| crystal | symmetry | case | method | remark | result |
|---|---|---|---|---|---|
| 4H-SiC | P63mc | C on Si's site next to Cl on C's site, 4H polytype, charge 0, spin 1/2, on the hexagonal site of C and the quasi-cubic site of Si, about Cs symmetry, nucleus: Si with 4 C at 1.88 to 1.89 Å, 2.65 Å from the atom with the most spin | DD-PBE0 on HSE06 geometries | - | net unpaired spin inside the atomic Voronoi polyhedron 0.055 electrons |
| Si | - | substitutional Au complexed with substitutional Ga, charge 0, spin 1, about C3v symmetry, nucleus: Si with 4 Si at 2.34 to 2.36 Å, 3.91 Å from the atom with the most spin, mean of 6 alike | DD-PBE0 on HSE06 geometries | the ground state is unsure | net unpaired spin inside the atomic Voronoi polyhedron 0.037 electrons |
| m-HfO$_{2}$ | - | Sc substituting for Hf complexed with Ta substituting for Hf, charge -1, spin 1/2, about C1 symmetry, nucleus: Hf with 7 O at 2.01 to 2.27 Å, 4.01 Å from the atom with the most spin | hybrid DFT (HSE06) | - | net unpaired spin inside the atomic Voronoi polyhedron 0.003 electrons; d-projected spin magnetization within the atom's PAW sphere 0.003 electrons |
| orthorhombic Si$_{2}$N$_{2}$O | Cmc2$_{1}$ | C substituting for N complexed with antisite N on the O sublattice, charge +1, spin 1/2, about C1 symmetry, nucleus: Si with 4 N at 1.69 to 1.87 Å, 1.87 Å from the atom with the most spin | PBEsol on HSE06 geometries | - | net unpaired spin inside the atomic Voronoi polyhedron 0.006 electrons |
| HfZrO$_{4}$ | Pc | Mg substituting for Hf complexed with Ta substituting for Hf, polar orthorhombic phase, Hf and Zr in alternate (001) planes, charge -2, spin 1/2, about C1 symmetry, nucleus: Mg with 6 O at 2.07 to 2.30 Å, part of the defect, 3.59 Å from the atom with the most spin | hybrid DFT (HSE06) | - | net unpaired spin inside the atomic Voronoi polyhedron 0.000 electrons |
| α-quartz SiO$_{2}$ | P3$_{2}$21 | B substituting for Si complexed with interstitial Li, charge +1, spin 1/2, about C1 symmetry, nucleus: Si with 4 O at 1.60 to 1.63 Å, 3.45 Å from the atom with the most spin | r2SCAN on HSE06 geometries | - | net unpaired spin inside the atomic Voronoi polyhedron 0.000 electrons |
| GaAs | - | interstitial Ir, charge +2, spin 1/2, about Cs symmetry, nucleus: Ga with 1 Ir at 2.43 Å, 3 As at 2.66 to 2.74 Å and 3 Ga at 2.67 to 2.70 Å, part of the defect, 2.43 Å from the atom with the most spin | hybrid DFT (HSE06) | - | net unpaired spin inside the atomic Voronoi polyhedron 0.001 electrons; l = 0 projected spin population in the atom's PAW sphere -0.003 electrons; N$_{p}$↑ − N$_{p}$↓ in the atom's PAW sphere 0.002 electrons |